Computed values

Tl$_2$MnSiSe$_4$ (space group No. 121) / r2SCAN+rVV10 shifted to the HSE06 gap / static refractive index n(0): 2.89 / ε$_{inf}$: 8.34 / index of refraction n for 589 nm light: 3.27 / long-wavelength refractive-index anisotropy: 0.150 / birefringence at 589 nm: 0.020 / E$_{onset}$ (direct absorption, α = 1/μm): 1.61 eV
Ba$_6$AmO$_8$ (space group No. 225) / r2SCAN shifted to the HSE06 gap / static refractive index n(0): 1.89 / ε$_{inf}$: 3.55 / index of refraction n for 589 nm light: 1.95 / E$_{onset}$ (direct absorption, α = 1/μm): 2.58 eV / theoretical absorption onset relative to the band gap: 0.13 eV / E$_{onset}$ (direct absorption, α = 10/μm): 5.33 eV
Pr(SO$_4$)Cl (space group No. 14) / r2SCAN shifted to the HSE06 gap / static refractive index n(0): 1.77 / ε$_{inf}$: 3.15 / index of refraction n for 589 nm light: 1.80 / long-wavelength refractive-index anisotropy: 0.031 / birefringence at 589 nm: 0.033 / Abbe coefficient: 53
DyZnPO (space group R-3m) / r2SCAN shifted to the HSE06 gap / static refractive index n(0): 2.77 / ε$_{inf}$: 7.65 / index of refraction n for 589 nm light: 2.99 / long-wavelength refractive-index anisotropy: 0.030 / birefringence at 589 nm: 0.017 / E$_{onset}$ (direct absorption, α = 1/μm): 2.73 eV
K$_2$MoO$_3$(C$_2$O$_4$)·H$_2$O (space group No. 14) / r2SCAN+U+rVV10 shifted to the HSE06 gap / static refractive index n(0): 1.73 / ε$_{inf}$: 3.00 / index of refraction n for 589 nm light: 1.77 / long-wavelength refractive-index anisotropy: 0.115 / birefringence at 589 nm: 0.121 / Abbe coefficient: 28
Ac2TmCs3Se6 (space group C2/m, monoclinic) / r2SCAN+rVV10 shifted to the HSE06 gap / static refractive index n(0): 2.20 / ε$_{inf}$: 4.82 / index of refraction n for 589 nm light: 2.32 / long-wavelength refractive-index anisotropy: 0.069 / birefringence at 589 nm: 0.093 / Abbe coefficient: 12
NaCaHgSb (space group No. 216) / r2SCAN+rVV10 shifted to the HSE06 gap / static refractive index n(0): 4.74 / ε$_{inf}$: 22.5 / index of refraction n for 589 nm light: 3.67 / E$_{onset}$ (direct absorption, α = 1/μm): 0.90 eV / theoretical absorption onset relative to the band gap: 0.23 eV / E$_{onset}$ (direct absorption, α = 10/μm): 1.18 eV
BaCaMgAs2 (space group Cmc21) / r2SCAN+rVV10 shifted to the HSE06 gap / static refractive index n(0): 2.84 / ε$_{inf}$: 8.07 / index of refraction n for 589 nm light: 3.40 / long-wavelength refractive-index anisotropy: 0.070 / birefringence at 589 nm: 0.178 / E$_{onset}$ (direct absorption, α = 1/μm): 1.91 eV
C$_{13}$H$_9$N$_3$O$_6$S$_2$ (space group No. 2) / r2SCAN+rVV10 shifted to the HSE06 gap / static refractive index n(0): 1.94 / ε$_{inf}$: 3.76 / index of refraction n for 589 nm light: 2.07 / long-wavelength refractive-index anisotropy: 0.445 / birefringence at 589 nm: 0.418 / E$_{onset}$ (direct absorption, α = 1/μm): 2.41 eV
BaAgScS$_3$ (space group No. 62) / r2SCAN shifted to the HSE06 gap / static refractive index n(0): 2.49 / ε$_{inf}$: 6.22 / index of refraction n for 589 nm light: 2.71 / long-wavelength refractive-index anisotropy: 0.081 / birefringence at 589 nm: 0.141 / E$_{onset}$ (direct absorption, α = 1/μm): 2.58 eV
RbSrIrH6 (space group F-43m) / r2SCAN shifted to the HSE06 gap / static refractive index n(0): 1.86 / ε$_{inf}$: 3.46 / index of refraction n for 589 nm light: 1.90 / Abbe coefficient: 31 / E$_{onset}$ (direct absorption, α = 1/μm): 4.59 eV / theoretical absorption onset relative to the band gap: 0.14 eV
InPaGe$_2$O$_8$ (space group No. 119) / r2SCAN shifted to the HSE06 gap / static refractive index n(0): 1.97 / ε$_{inf}$: 3.88 / index of refraction n for 589 nm light: 2.01 / long-wavelength refractive-index anisotropy: 0.063 / birefringence at 589 nm: 0.066 / Abbe coefficient: 30
Zn$_4$O(AsO$_4$)$_2$ (space group No. 14) / r2SCAN shifted to the HSE06 gap / static refractive index n(0): 1.82 / ε$_{inf}$: 3.31 / index of refraction n for 589 nm light: 1.85 / long-wavelength refractive-index anisotropy: 0.009 / birefringence at 589 nm: 0.009 / Abbe coefficient: 39
MnAl$_2$Po$_4$ (space group No. 121) / r2SCAN+rVV10 shifted to the HSE06 gap / static refractive index n(0): 3.03 / ε$_{inf}$: 9.18 / index of refraction n for 589 nm light: 3.43 / long-wavelength refractive-index anisotropy: 0.011 / birefringence at 589 nm: 0.337 / E$_{onset}$ (direct absorption, α = 1/μm): 1.22 eV
SnWF6 (space group C2/c) / r2SCAN+U shifted to the HSE06 gap / static refractive index n(0): 1.72 / ε$_{inf}$: 2.96 / index of refraction n for 589 nm light: 1.78 / long-wavelength refractive-index anisotropy: 0.051 / birefringence at 589 nm: 0.096 / E$_{onset}$ (direct absorption, α = 1/μm): 3.69 eV
CsUO$_2$(SeO$_3$)Cl (space group No. 14) / r2SCAN shifted to the HSE06 gap / static refractive index n(0): 1.74 / ε$_{inf}$: 3.01 / index of refraction n for 589 nm light: 1.77 / long-wavelength refractive-index anisotropy: 0.069 / birefringence at 589 nm: 0.076 / Abbe coefficient: 31